Simulation summary

- reaction SiCl* → Cl* + Si* on Si-terminated HfSi(210) (axes b < c < a): optB88-vdW//rev-vdW-DF2 (remark: not checked against measurements) surface reaction energy ΔE, each adsorbate in its own cell -0.44 eV